HfZrO4 (Pc), Mg on Hf's site next to a vacancy of O, an ordered alloy by PBE0 → transition level ε(0/−) measured from the VBM 4.82 eV, transition level ε(−/2−) measured from the VBM 4.92 eV, transition level ε(2−/4−) measured from the VBM 5.87 eV
MnSO4 (Cmcm), (110) surface, ending in half a plane of Mn over O by r²SCAN+U → occupied surface-state energy referenced to the valence band top 0.28 eV, bulk CBM minus lowest unoccupied surface-state energy 0.33 eV, direction-averaged surface stress (tensile positive) -1.0 N/m
baddeleyite (ZrO₂), substitutional magnesium impurity at the zirconium site complexed with a substitutional chlorine impurity at the oxygen site by hybrid DFT (HSE06) → transition level ε(−/2−) measured from the VBM 5.18 eV, transition level ε(−/2−) measured down from the CBM 0.03 eV
KGeO(PO₄) (Pna2₁), oxygen vacancy, Wyckoff site 4a, x = 0.23, y = 0.55, z = 0.69 by r²SCAN with HSE06 band edges → unpaired electron count at charge +2 0.00, unpaired electron count at charge 0 0.00, unpaired electron count at charge -1 1, unpaired electron count at charge -2 0.00
h-BN (P6₃/mmc), boron-on-nitrogen antisite complexed with a substitutional aluminum impurity at the boron site by hybrid DFT (HSE06) → transition level ε(2+/+) measured from the VBM 0.88 eV, transition level ε(2+/+) measured down from the CBM 4.67 eV, transition level ε(+/0) measured from the VBM 1.63 eV, transition level ε(+/0) measured down from the CBM 3.92 eV, transition level ε(0/−) measured from the VBM 3.47 eV, transition level ε(0/−) measured down from the CBM 2.09 eV
β-Ga₂O₃ (C2/m), gallium vacancy complexed with a substitutional germanium impurity at the gallium site by DFT (r2SCAN) → metastable transition level ε(0/−) measured from the VBM 0.79 eV, metastable transition level ε(−/2−) measured from the VBM 0.73 eV
SrTb₀.₅Sc₁.₅S₄ (Pnma), configurationally random alloy by DFT (r2SCAN) → mean first-shell distance R for Sc–S pairs 2.61 Å, mean first-shell distance R for Tb–S pairs 2.72 Å
CuAu-I ordered InGaAs₂, arsenic vacancy complexed with a substitutional zinc impurity at the gallium site, compositionally ordered alloy by hybrid DFT (HSE06) → metastable transition level ε(2+/+) measured from the VBM 0.33 eV, metastable transition level ε(2+/+) measured down from the CBM 0.30 eV
D019 WCo₃ (P6₃/mmc), Pd as a dilute alloying solute by DFT (r2SCAN) (remark: it replaces Co; with a chemical potential of 0.0 eV for the replaced atom) → solution energy E_sol (elemental solute reference) 0.28 eV
RbTi2Br9 (P2/c), interstitial H, in the growth that favours it most by r²SCAN+rVV10 with HSE06 band edges → defect formation energy E^f for a mid-gap Fermi level 0.96 eV
Hg₂As₃Br (C2/c), bromine vacancy, at the chemical potential limit most favorable to the defect by r²SCAN+rVV10 with HSE06 band edges → E_form at the VBM (q = +1) -0.37 eV, E_form at the VBM (q = 0) 1.08 eV
CdInPSe (R3m), (011̄8) surface, top layer CdInPSe, then CdInPSe by r²SCAN+rVV10 → surface energy γ̄ (mean of top and bottom surfaces) 0.65 J m-2, average isotropic surface stress (positive = tensile) 0.3 N/m
Nb2PdSe2S4 (C2/m) by r²SCAN+rVV10 → minimum palladium–sulfur bond distance d_min 2.33 Å, minimum palladium–selenium bond distance d_min 2.46 Å, minimum niobium–sulfur bond distance d_min 2.48 Å
MgHg₂S₃ (Imm2), substitutional chromium impurity at the magnesium site by hybrid DFT (HSE06) → transition level ε(2+/+) measured from the VBM 0.19 eV, transition level ε(2+/+) measured down from the CBM 1.35 eV, transition level ε(+/0) measured from the VBM 0.86 eV, transition level ε(+/0) measured down from the CBM 0.68 eV
FeTi₃S₆ (P3̄1c), (112̄0) surface, top layer S (out of 3 S), then 2 S (out of 3 S), FeTi₃, 3 S, 3 S and FeTi₃ by DFT (r2SCAN) → WF 5.50 eV
φ-AgIn₂, (110) surface, top layer In, then 2 Ag by DFT (r2SCAN) → WF 4.11 eV
Ag₂AlBSe₄ (I4̄), (110) surface, top layer Se, then AgAl, from the bulk band edges by hybrid DFT (HSE06) → ionisation energy 6.09 eV
La₄Pd₁₀In₂₁ (C2/m), (401̄) surface, top layer In, then LaIn by DFT (r2SCAN) → direction-averaged surface stress (tensile positive) 0.8 N/m
VO2(B) (C2/m), (001) surface, ending in O over V by DFT (r2SCAN) → WF 6.04 eV; vs measured: VO2 (P21/c): work function 4.81 eV
SrIn₂O₄ (Pnma) by DFT (r2SCAN) → minimum indium–oxygen bond distance d_min 2.15 Å, minimum strontium–oxygen bond distance d_min 2.54 Å
fluorite-type CaF₂, Oᵢ migration, q=0 by RPA+ on r²SCAN's orbitals (remark: this method missed its lab check) → 3D migration barrier 0.56 eV
WMoSe₄ (Cmm2), interstitial hydrogen atom, at the chemical potential limit most favorable to the defect by r²SCAN+rVV10 with HSE06 band edges (remark: further charges may be stable) → E_form at the VBM (q = +1) 0.84 eV, E_form at the VBM (q = 0) 1.86 eV
orthorhombic-I HfO₂ (Pbca), hafnium self-interstitial, at the chemical potential limit most favorable to the defect by r²SCAN with HSE06 band edges (remark: further charges may be stable) → defect formation energy E^f for a mid-gap Fermi level 2.67 eV
HgIn₄As₄Se (R3m), mercury vacancy, at the chemical potential limit most favorable to the defect by r²SCAN+rVV10 with HSE06 band edges → defect formation energy E^f for a mid-gap Fermi level 2.00 eV
Sc₀.₃₅In₀.₆₅TaO₄ (P2/c), configurationally random alloy by hybrid DFT (HSE06) → calculated Eg (with SOC) 5.42 eV, calculated minimum direct band gap 5.72 eV, calculated bowing constant of the band gap 0.69 eV
BaTeS₃ (Pnma), (001) surface, top layer S, then Ba, from the bulk band edges by r²SCAN+rVV10 → EA 2.82 eV
EuCr₂As₂ (I4/mmm), (103) surface, top layer Cr, then As by DFT (r2SCAN) → Δz of surface Cr (positive away from the slab center) -0.14 Å
CoNi₄ (R3̄m), (101̄1) surface, top layer Ni, then Ni and Co by DFT (r2SCAN) → WF 4.60 eV
Sb₄O₄(SO₄)(OH)₂ (Pca2₁), hydrogen vacancy, Wyckoff site 4a, x = 0.14, y = -0.02, z = 0.11 by r²SCAN with HSE06 band edges (remark: further charges may be stable) → no-phonon line energy for electron trapping by the defect in charge state +1 3.07 eV, lattice reorganization energy λ (e⁻ capture, initial q = +1) 2.06 eV, mean energy of the phonons coupled to electron capture by a center of charge +1 48 meV, classical energy barrier to non-radiative electron capture by the defect in charge state +1 0.13 eV, PL peak position for radiative electron capture by the +1 charge state 1.01 eV, spectral width of the emission at T = 300 K (e⁻ capture, initial q = +1) 0.87 eV
NbS₂Cl₂ (C2/m), (110) surface, top layer Cl, then S, from the bulk band edges by r²SCAN+rVV10 → EA 4.60 eV
wurtzite AlN (P63mc), Zr on Al's site next to interstitial N by PBE0 → pairing energy (positive if bound) for Zr_Al (q = +1) + Nᵢ (q = +1) ⇌ (Zr_Al-Nᵢ) (q = +2) -0.58 eV, pairing energy (positive if bound) for Zr_Al (q = +1) + Nᵢ (q = 0) ⇌ (Zr_Al-Nᵢ) (q = +1) 0.90 eV, pairing energy (positive if bound) for Zr_Al (q = +1) + Nᵢ (q = -1) ⇌ (Zr_Al-Nᵢ) (q = 0) 1.73 eV, pairing energy (positive if bound) for Zr_Al (q = -1) + Nᵢ (q = -1) ⇌ (Zr_Al-Nᵢ) (q = -2) 2.84 eV
Cu2CdGeTe2S2 (C2), F on S's site, in the growth that favours it most by r²SCAN with HSE06 band edges → defect formation energy E^f for a mid-gap Fermi level 1.21 eV